Simulation summary

crystal	symmetry	system	theory	result
tetragonal LiLa2AgO2Se2	P-4m2	-	r²SCAN + SOC	spin-orbit-induced spin splitting in the valence band 0.00 meV; valence-band linear Rashba/Dresselhaus spin-splitting coefficient 0.07 eV Å; spin splitting of the conduction band 0.00 meV; spin-splitting coefficient αCB 0.07 eV Å
cubic Er5Mg24	I-43m	-	r²SCAN	imaginary part of the interband dielectric function at 3 eV 8.0; imaginary part of the interband dielectric function at 5 eV 2.7
triclinic C10H6Br2O2S3	P-1	-	r²SCAN + SOC	spin-orbit-induced spin splitting in the valence band 0.00 meV; valence-band linear Rashba/Dresselhaus spin-splitting coefficient 0.00 eV Å; spin splitting of the conduction band 0.00 meV; spin-splitting coefficient αCB 0.00 eV Å
tetragonal Ca2Ir3PtSn4	P-4m2	-	r²SCAN	D(EF) with spin-orbit interaction 0.54 per eV per atom
MnFeRu2	Imm2	99Ru Mössbauer spectrum	r²SCAN	mean IS (vs. metallic Ru) -0.01 mm/s
Ca5Pd4In	P4/mmm	-	r²SCAN	energy width ΔE of the hyperbolic window 0.00 eV; average imaginary part of the interband relative permittivity (800–2500 nm) 31
rhombohedral Tl6ReCl12	R-3	-	r²SCAN+rVV10	calculated band gap including spin-orbit coupling 0.00 eV
NaAm3Ti2Sb2O14	C2/m	-	r²SCAN	modulus of the Am atomic spin moment with SO coupling 5.13 Bohr magnetons; net spin magnetic moment including spin–orbit interaction 17.51 μB per formula unit
monoclinic KBaInSb2	C2/m	-	r²SCAN+rVV10	In–Sb nearest-neighbor distance 2.86 Å; K–Sb nearest-neighbor distance 3.40 Å; Ba–Sb nearest-neighbor distance 3.41 Å
orthorhombic Ag3PSe4	Pmn21	-	r²SCAN	per-atom electron population of the occupied Ag(4d) states 9.8; silver 4d band centre (filled states only, valence band top at zero) -3.63 eV; per-atom electron population of the occupied P(3p) states 2.9; per-atom electron population of the occupied Se(4p) states 4.6; selenium 4p band centre (filled states only, valence band top at zero) -3.05 eV
C12H11ClN4O4	P-1	-	r²SCAN+rVV10	per-atom electron population of the occupied N(2p) states 3.4; nitrogen 2p band centre (filled states only, valence band top at zero) -5.12 eV; per-atom electron population of the occupied Cl(3p) states 5.0; chlorine 3p band centre (filled states only, valence band top at zero) -3.14 eV
ZrTi2Co3	P4/mmm	-	r²SCAN	ρλ along the worst axis 20.8 ×10⁻¹⁶ Ω m²; transport spin polarization 50 %
Tl2YUS4	P2/m	-	r²SCAN+rVV10	electron effective mass me* at 18° from the (001) normal 0.75 m_0; b-axis electron effective mass 1.5 m_0; electron mass 18° off the a-axis 1.8 m_0
TbErI6	C2	-	r²SCAN+rVV10	effective hole mass for density of states calculations 2.3 m_0; effective density of states at the valence band edge at 300 K 9e+19 per cm³; energy separation between the two highest valence bands 0.00 eV
cubic TiMoCrMn	F-43m	-	r²SCAN	Mo–Cr nearest-neighbor distance 2.59 Å; Ti–Cr nearest-neighbor distance 2.59 Å; Ti–Mn nearest-neighbor distance 2.59 Å
orthorhombic BaLa2Te4	Cmcm	-	r²SCAN+rVV10	V/N 39.3 Å³ per atom